Simulation summary

Q: What does r2SCAN give for an antimony-on-titanium substitution (Sb_{Ti}) in Ti₂AlN (P6₃/mmc) (remark: not checked against measurements)?
A: The solution energy (against bulk Sb and bulk Ti) is 4.16 eV.

Q: What does PBEsol on HSE06 geometries give for Cl on Si's site in diamond cubic Si (Fd-3m) (charge 0, spin 1/2, about C1 symmetry, nucleus: Si with 3 Si at 2.31 to 2.32 Å, with the most spin) (remark: may be spin-contaminated; the isotropic part lacks core polarization)?
A: The isotropic ²⁹Si hyperfine coupling a is -147 MHz and the axial ²⁹Si hyperfine coupling b (A∥ = a + 2b) is -31.2 MHz.